First-principles data

[rev-vdW-DF2] diffusion of the interstitial H along the coincidence interface of Al3Sc(111) with two sheets of graphene, 3:16 coincidence cell, 30° rotation, graphene strained 1.8% and 1.8% (remark: the same calculation in r2SCAN missed its lab check; an idealized interface): migration activation energy E_a,m parallel to [10-1] = 0.90 eV, migration activation energy E_a,m parallel to [-12-1] = 0.90 eV, lowest-direction migration energy relative to bulk = 0.75 eV, migration barrier in the easiest direction minus the bulk's, plus the segregation energy = -0.36 eV